Crystal  Space group  System  Method  Result
NbCo2(10-10) surface  #194  12.2 Å slab  PBEsol  surface energy σ 2.96 J m-2
Pd5HgAs  #123  Cu atom occupying a Pd lattice site (Cu_Pd) (12-fold site), on 1 of 20 sublattice sites  SevenNet-l3i5 (machine-learned potential)  ΔE_sub 0.21 eV
SrYSb(0 0 1) surface  #139  8.6 Å slab  optPBE-vdW  WF 2.40 eV
Ba2CuGa3Al4  #115  -  optB88-vdW  DOS within ~0.4 eV of E_F 0.367 states/eV per atom